{"formula": "Si dangling bond (backed by one Ge, one O and one Si) with added O near the interface of HfO2/SiO2 on Si0.75Ge0.25(001) strained to Si", "case": "0.6 Å into Si₀.₇₅Ge₀.₂₅ from interface 1 (top (001) face of Si₀.₇₅Ge₀.₂₅, in contact with SiO₂)", "xc": "DFT (r2SCAN)", "remark": "one site in one model; shallow levels aren't counted; a lower structure may be missing; the passivant also bonds to other atoms; the defect moves or rebonds away from this site", "thermodynamically stable charge state for EF at the Si₀.₇₅Ge₀.₂₅ valence band maximum [e]": 1, "stable charge state for the Fermi level at the Si₀.₇₅Ge₀.₂₅ conduction band minimum [e]": -1}
{"formula": "a Si vacancy near the interface of SiO2 on Si0.75Ge0.25(001) strained to Si", "case": "0.6 Å into the Si0.75Ge0.25 from interface 2, at a site bonded to 2 O + 2 Si", "xc": "HISS", "remark": "one site in one model; shallow levels aren't counted; includes a wider rearrangement of the stack", "thermodynamically stable charge state for EF at the Si₀.₇₅Ge₀.₂₅ valence band maximum [e]": 1, "stable charge state for the Fermi level at the Si₀.₇₅Ge₀.₂₅ conduction band minimum [e]": 0.00}